DFT results

r2SCAN predicts that the barium strontium arsenide BaSr5As3 in No. 65 has a crystal density of 3.43 g/cm³, an energy relative to the most stable decomposition products of 106 meV/atom, a cohesive energy Ec of 3.21 eV per atom and a density of states at the Fermi level of 0.22 per eV per atom.
r2SCAN gives InN5SiZr2 in No. 15 a crystal density of 5.89 g/cm³, an energy relative to the most stable decomposition products of 26 meV/atom and a cohesive energy Ec of 5.98 eV per atom.
r2SCAN, by a search for non-collinear orders gives Fe3Li2Na3O15Zr4 in No. 189 a M_tot (noncollinear) of 0.00 μB per formula unit.
r2SCAN+U predicts that the cobalt iridium oxide CoIrO3 in No. 2 has an average volume per atom of 10.6 Å^3/atom.
r2SCAN gives germanium monosulfide in No. 186 a formation enthalpy of -0.20 eV per atom. Measurements on GeS (Pnma) find a formation enthalpy of -69 kJ/mol (298 K).
r2SCAN predicts that the (140) surface of SrF2 in Amm2 has a surface energy of 0.71 J/m². As measured, SrF2 (fluorite, Fm-3m) has a surface energy of 0.42 J/m² (controlled cleavage).
r2SCAN+rVV10 gives S5SiTi2 in No. 2 a crystal density of 3.20 g/cm³, an energy relative to the most stable decomposition products of 90 meV/atom, a cohesive energy Ec of 4.99 eV per atom and a density of states at the Fermi level of 0.20 per eV per atom.
r2SCAN predicts that the copper nickel oxide CuNiO3 in No. 11 has a crystal density of 5.62 g/cm³ and a cohesive energy Ec of 4.16 eV per atom.
r2SCAN gives rubidium hexafluorogermanate in No. 136 a crystal density of 2.90 g/cm³, an energy relative to the most stable decomposition products of 56 meV/atom and a cohesive energy Ec of 4.13 eV per atom.
HSE06 predicts that cubic CaZrF6 in Fm-3m has a computed band gap of 9.26 eV.
r2SCAN+rVV10 gives the titanium platinum antimonide TiPt3Sb5 in No. 1 a formation enthalpy of -0.52 eV per atom.
r2SCAN predicts that the vanadium cobalt boride VCoB4 in No. 166 has a magnetic moment of 0.00 μB/atom.
r2SCAN predicts that Ca2HMn2P3 in No. 63 has a crystal density of 3.11 g/cm³, an energy relative to the most stable decomposition products of 32 meV/atom and a cohesive energy Ec of 3.81 eV per atom.
r2SCAN predicts that CaGeMn2N4 in No. 63 has an average volume per atom of 11.0 Å^3/atom.
r2SCAN predicts that intermetallic FeCo2 in No. 139 has a crystal density of 8.55 g/cm³, an energy relative to the most stable decomposition products of 7 meV/atom, a cohesive energy Ec of 4.85 eV per atom and a density of states at the Fermi level of 0.62 per eV per atom.
r2SCAN predicts that Na3Os5Pb2 in P4/nmm has a formation enthalpy of 0.14 eV per atom.